Computed values

LiRuO2 [Pnnm], Mössbauer hyperfine parameters of 99Ru
functional: r²SCAN
chemical isomer shift of Ru relative to ruthenium metal: -0.60 mm/s
electric quadrupole interaction parameter eQV_zz for ruthenium: -0.81 mm/s
EFG Vzz (Ru): -10.4 ×10²¹ V/m²
quadrupole asymmetry parameter for ruthenium: 0.52

PdAu2Zn [P4/mmm]
functional: r²SCAN
imaginary part of the interband dielectric function at 0.5 eV: 90
imaginary part of the interband dielectric function at 0.75 eV: 37
imaginary part of the interband dielectric function at 1 eV: 36
imaginary part of the interband dielectric function at 1.25 eV: 33
imaginary part of the interband dielectric function at 1.5 eV: 30
imaginary part of the interband dielectric function at 2 eV: 21